compound; symmetry; system; functional; remark; result
the aqueous cleavage of the Si-Si bond of SiH2(NH2)-SiH3 (a cluster model of silicon-rich nitride) by water; -; 3 further explicit waters, in pure water, associative path; ωB97M-V/SMD//B3LYP-D4; this method missed its lab check; "Gibbs free energy of association of the separated reactants into the reactant complex at 25 °C 15.8 kJ/mol; free energy of activation from the separated reactants to the first transition state at 25 °C (Si–O bond formation with 4 hydrogen transfers) 71.7 kJ/mol; G_rel of the 1st intermediate (adduct, T = 25 °C, referenced to separated reactants) -9.9 kJ/mol; relative Gibbs energy of TS2 (Si-Si cleavage, 25 °C, separated reactants = 0) 58.5 kJ/mol; G(INT2) − G(separated reactants) at 25 °C (bond broken, new group on the center) 47.7 kJ/mol; Gibbs energy ΔG of the post-reactive complex relative to the reactants at infinite separation (25 °C) -110.9 kJ/mol"
enol-Hacac/Ru(10-10) (clean surface); -; molecular adsorption, coverage 1.09 nm⁻²; rev-vdW-DF2; -; shortest O-Ru bond length between adsorbate and surface 2.04 Å
Ge(100)-(2×1) surface made up of H–Ge–Ge–SH dimers with all SH groups on one side of the row; -; band of the Ge-H stretch of GeH bonded to three Ge (4 modes per cell) at the reacting site before the step S-H* + HfCl4 → S-HfCl3* + HCl, A_cell = 1.3 nm²; r2SCAN+rVV10; not checked against measurements; infrared intensity per cell for polarization perpendicular to the surface 47 km/mol
amorphous Ga-Zn oxide (Ga:Zn = 1:2); -; "O atom (bonded to 2 Ga and 1 Zn; to 1 Ga and 2 Zn without the defect; 2.79 Å from the defect) at interstitial H (charge -1; as H on metal; nearest metals Ga at 1.5 Å, Ga at 2.6 Å, Zn at 2.9 Å, Zn at 3.0 Å and Ga at 3.1 Å)"; r²SCAN; "not checked against measurements; a learned potential made the glass; usually not the lowest form at this charge; includes a lasting rearrangement of the glass; without the cell's charged background, about 0.2 eV higher per unit of positive charge; with the core hole its sign may differ"; "O 1s XPS binding energy shift (initial-state approximation) referenced to the mean of all O sites in the defect-free film 0.23 eV; O 1s BE shift (initial state only, same atom, defective minus pristine) 0.43 eV"
bare Si(100) p(2x2) slab with tilted dimers; -; one impact of a neutral 50 eV Ne atom, normal incidence, impact parameter 1.79 Å to a topmost Si and 0.84 Å to a second Si 1.4 Å below the top, T = 0 K; PBEsol on r2SCAN geometries; "not checked against measurements; not converged with the k-mesh; one trajectory, not a mean"; irreversible energy change: relaxed slab with the Ne and all ejecta at rest, over the untouched slab and the free projectile 7.77 eV
hydroxylated hexagonal La2O3(0001) surface with 10.0 OH/nm²; -; "band of the bend of OH bonded to three La (the 3rd highest in wavenumber of 3 such; 2 modes per cell) at the reacting site before the step O-HfCl3* + H2O → O-HfCl2(OH)* + HCl (earlier: HfCl4 binds at O-H and loses Cl as HCl), A_cell = 1.2 nm²"; rev-vdW-DF2; "such values missed their lab check in r2SCAN+rVV10; one of several forms of this termination; less sure, as it couples to atoms that were held"; intensity-weighted band center in the harmonic approximation 582 cm⁻¹
fluorinated m-HfO2(-111) slab with 18.3 F atoms per nm² of surface; -; "surface Hf atom (bonded to 5 F and 2 O, and to Cl of the adsorbate; 1.1 Å below the adsorbate-free surface's top heavy atom) beside intact adsorbed AlCl3, coverage 0.76 × 10¹⁴ cm⁻²"; r2SCAN+rVV10; "the surface is metastable, as it has a lower form; a bond of the surface opens"; "Hf-F bond length (min) 2.02 Å; distance from Hf to its farthest bonded F neighbor 2.25 Å; Hf-O bond distance 2.27 Å; r(Hf_surf–Cl_ads) 2.59 Å"
pristine Ta(110); -; "surface Ta atom (bonded to H and 10 Ta, and to O of the adsorbate; 0.1 Å above the adsorbate-free surface's top heavy atom) beside reacted OH (split into O (on Ta) and H (on Ta)), coverage 0.81 × 10¹⁴ cm⁻²"; RPBE ΔSCF on r2SCAN+rVV10 geometries; other products may be lower; "Ta 4f7/2 BE (vs. E_F, one-point calibration to experiment) 22.32 eV; Ta 4f7/2 binding energy shift relative to the substrate peak 0.76 eV"
monoclinic ZrO2; P21/c; Hf on Zr's site next to Ti on Zr's site, charge -1, spin 1/2, about C1 symmetry, nucleus: Ti with 7 O at 2.03 to 2.34 Å, part of the defect and with the most spin; HSE06; "transition-metal guests' couplings missed their lab check; much of the isotropic part may be the PAW potential's error; the orbital term is left out, and may be large"; isotropic HFCC of titanium-47 43.3 MHz
amorphous In-Ga-Zn oxide (In:Ga:Zn = 1:3:2); -; "Zn atom (bonded to 4 O; 3.82 Å from the defect) at interstitial H (charge -1; as a hydroxyl; nearest metals Ga at 2.3 Å, Zn at 2.5 Å, Zn at 3.0 Å, In at 3.2 Å and Zn at 3.4 Å)"; r²SCAN; "not checked against measurements; a learned potential made the glass; metals trap two of the electrons, and in HSE06 such forms are almost never as stable as charge +1; without the cell's charged background, about 0.2 eV higher per unit of positive charge; with the core hole its sign may differ"; "Zn 1s XPS binding energy shift (initial-state approximation) referenced to the mean of all Zn sites in the defect-free film 0.00 eV; Zn 1s BE shift (initial state only, same atom, defective minus pristine) 0.10 eV"
thermal NiCl2·TMEDA/SiH2I2 ALD process for NiSi on the Ni,Si-terminated (010) face of NiSi, with lattice axes chosen so that b < a < c; -; doses: 10 Pa for 2 s then 100 Pa for 10 s, with 5 s purges, tmeda: tetramethylethylenediamine; a mean-field microkinetic model on optB88-vdW//rev-vdW-DF2 (worse than guessing on published processes); "this model missed its lab check; growth from the precursor alone may be false; the model has no sink for the precursor's carbon, so any that stays limits growth; some by-products' volatility is assumed; saturation is unsure, as dense layers rebuild the surface; self-limited growth, off the film's composition; the amount may depend on the film's assumed reach"; "net Ni growth per cycle at 400 °C 24 atoms/nm²; net Si growth per cycle at 400 °C 48 atoms/nm²"
interstitial Sn in amorphous SiBCN containing 8% H; -; electron chemical potential at midgap; r²SCAN; "not checked against measurements; the glass is a bond-switching model; no lower charge was tried; the guest binds to a flaw of the glass in some cells"; energetically favoured charge state 0.00 e
α-cristobalite SiO2(101) surface with 4.9 single silanol groups per nm²; -; "band of the bend of OH bonded to Hf and Si (mixed with the Si-O stretch of OH bonded to Si; bend of OH bonded to Si; 2 modes per cell) at the reacting site before the step Hf-O-H* + Ti(OMe)4 → Hf-O-Ti(OMe)3* + MeOH (earlier: HfCl4 binds at O-H and loses Cl as HCl, then H2O replaces the grafted group's Cl with OH, releasing HCl (three times)), A_cell = 1.6 nm²"; PBEsol; "not checked against measurements; rough, from few k-points"; I_IR per cell (in-plane, x + y) 430 km/mol
Br adsorbed on clean Pd(111), coverage 15.3 nm⁻²; -; reaction Br(g) → Br(surface), A = 0.79 nm² per surface cell; RPBE//r2SCAN+rVV10; "r2SCAN+rVV10 missed its lab check; a rebuilt layer, which a real surface needn't reach; its electronic state is in doubt; r2SCAN+rVV10's magnetism here may be an artefact"; mean energy of reaction for building up this coverage from zero -1.68 eV
4H-carborundum; -; vanadium substituting for Si complexed with a native C interstitial, 4H polytype, charge +1, spin 1, on the quasi-cubic site of Si, about C3v symmetry, nucleus: Si with 4 C at 1.86 to 1.92 Å, 3.93 Å from the atom with the most spin, mean of 3 alike; DD-PBE0 on HSE06 geometries; the ground state is unsure; ∫(ρ↑ − ρ↓) dV over the atom's Voronoi cell 0.022 electrons
clean In0.5Ga0.5As(110) slab; -; "Si atom (in H2ISi; bonded to 2 H and I, and to As of the surface) of reacted SiH2I2 (split into H2ISi (on As) and I (on In)), coverage 0.69 × 10¹⁴ cm⁻²"; r2SCAN ΔSCF on r2SCAN+rVV10 geometries; "its lab check passed, but had no case like this; the alloy is an ordered stand-in; other products may be lower"; BE(Si 2p3/2) relative to E_vac of the surface prior to adsorption (single-line experimental calibration) 105.99 eV
sinoite (disilicon dinitride oxide); -; Al substituting for Si complexed with P substituting for Si, charge 0, C1 symmetry, atom: the defect's P, with 1 O and 3 N as neighbours; RPBE at r2SCAN's lattice; -; highest local vibrational mode (LVM) frequency with only this atom allowed to move 725 cm⁻¹
gas-phase dissociative ionization e⁻ + Hf(NMe2)3(OAc) → Hf(NMe2)3 + OAc⁺ (rearranged) + 2 e⁻; -; -; PBE0-D3(BJ)//ωB97X-D3(BJ); not checked against measurements; thermochemical onset at 0 K 13.48 eV
Si3H8* dissociation to SiH3SiHSiH3* + H* on the (110) face of Si-terminated Mo3Si carrying 3.0 CO per nm²; -; lateral cell area: 1.35 nm²; harmonic transition-state theory on r2SCAN+rVV10//rev-vdW-DF2; "the same calculation in rev-vdW-DF2 missed its lab check on clean surfaces' barriers; it may split as it lands"; "lg(k_fwd/s⁻¹) at 200 °C 8.9; lg(k_fwd/s⁻¹) at 300 °C 9.7; lg(k_fwd/s⁻¹) at 400 °C 10.2"
Ge4SeS3; P-1; Mg substituting for Ge, ordered-alloy cell, site 2i, S coordination number 3, mean interatomic distance to these S atoms 2.44 Å; r2SCAN+rVV10; -; Bader charge of the Mg atom in charge state 0 1.67 e
protolysis reaction ReF6(g) + CH3CH(CH3)OH(g) → Re(CH3CH(CH3)O)F5(g) + HF(g); -; -; transition-state theory with Eckart tunneling on ωB97M-V//ωB97X-D3(BJ); "this method missed its lab check on rates; strong spin-orbit coupling is left out"; "high-pressure-limit log₁₀(reaction efficiency per collision) at 100 °C -10.4; high-pressure-limit log₁₀(reaction efficiency per collision) at 200 °C -9.6; high-pressure-limit log₁₀(reaction efficiency per collision) at 300 °C -9.0; high-pressure-limit log₁₀(reaction efficiency per collision) at 400 °C -8.6"
SiOCN glass (H atomic fraction 11%, model stoichiometry Si40O40N18C10H14); -; reaction Si-O + H2S → Si-SH + H-O of one molecule with one Si-O bond, average of 3 typical bonds; PBE0-D3(BJ) on r2SCAN+rVV10 geometries; "barely checked against measurements; the glass is a bond-switching model; probably about 0.2 eV too low, to judge by coupled cluster on molecules; at some sites the attacked bond doesn't fully break"; "E_TS (vs. free gas + empty glass) 2.44 eV; reaction barrier measured from the molecule's most stable state beside the bond 2.49 eV"
WF6 on an isolated monolayer of MoSe2; -; molecular adsorption, coverage 0.66 nm⁻²; r2SCAN+rVV10; -; "adsorption-induced deformation energy of the surface 0.00 eV; energy cost of distorting the adsorbate from its free geometry to its adsorbed geometry 0.00 eV; adsorbate-surface interaction energy E_int at the adsorbed geometry -0.29 eV; change in nonlocal dispersion energy on adsorption -0.22 eV"
Co (cobalt metal); Fm-3m; interstitial O paired with Ru substituting for Co, 108 sites, d = 3.97 Å, 1 shared host neighbour, O 6-fold coordinated by Co, parallel magnetic moments; r²SCAN; -; "relaxation volume change ΔV_rel on pairing 0.1 Å³; largest shift in position of any host atom 0.18 Å; partial charge on ruthenium from Bader analysis -0.33 e; minimum Ru-Co distance 2.46 Å; off-center displacement of Ru 0.03 Å; partial charge on oxygen from Bader analysis -1.17 e"